At the r2SCAN level, Zr$_{5}$Sb [C2/m, monoclinic] shows an interband ε2 (3 eV) of 16 and an interband ε2 (5 eV) of 11.

According to r2SCAN, Ba$_{2}$Pd$_{4}$GeSb$_{3}$ [P$\bar{4}$m2, tetragonal] has an interband ε2 (0.5 eV) of 72, an interband ε2 (0.75 eV) of 34, an interband ε2 (1 eV) of 25, an interband ε2 (1.25 eV) of 21, an interband ε2 (1.5 eV) of 13 and an interband ε2 (2 eV) of 7.9.

According to r2SCAN, YPd$_{2}$Al$_{4}$ [Pnma, orthorhombic] has an interband ε2 (3 eV) of 14 and an interband ε2 (5 eV) of 6.7.

According to r2SCAN, Ba$_{3}$Ir$_{2}$Ga$_{3}$ [Cmcm, orthorhombic] has an interband ε2 (3 eV) of 9.3 and an interband ε2 (5 eV) of 4.2.